First-principles data

formula	case	method	remark	ΔΦ_B,n,top relative to the unmodified interface [eV]
shorted MIM capacitor with a wurtzite Al0.67Sc0.33N(0001) dielectric and Pt(111) electrodes	8 cation planes, ordered alloy with zigzag chains of the minority cation, fcc Pt strained to the film, abrupt single-domain model, first metal plane of the top electrode replaced by Nb, polarization pointing toward the top interface	RPBE on r²SCAN+rVV10 geometries	not checked against measurements; an electrode reconstructed	-0.49
a shorted capacitor of polar (Pca21) Hf0.5Zr0.5O2 (111) between Ru(0001) electrodes	6 cation planes thick, ordered alloy, hcp Ru strained to fit the film, abrupt single-domain model, polarization counted from cubic fluorite, with Mo in place of the metal of the electrode's first plane at its top interface, polarized away from the top interface	RPBE on r²SCAN+rVV10 geometries	not checked against measurements	-0.60